clean Rh(111) surface, surface Rh atom (bonded to 9 Rh, and to Ti and Br of the adsorbate; level with the adsorbate-free surface's top heavy atom; one of 4 alike) beside intact adsorbed TiBr4, adsorbed at an areal density of 1.01/nm² / r2SCAN ΔSCF on r2SCAN+rVV10 geometries (remark: its lab check passed, but had no case like this; partly dissociated, with a bond stretched by over 18%) / Rh 3d5/2 core-level binding energy relative to E$_{F}$ (calibrated against one experimental peak): 307.19 eV / Rh 3d5/2 binding energy shift relative to the substrate peak: -0.03 eV / Rh 3d5/2 XPS shift due to initial-state effects, measured from the substrate's own peak: -0.41 eV / Rh 3d5/2 XPS shift due to final-state effects, measured from the substrate's own peak: 0.38 eV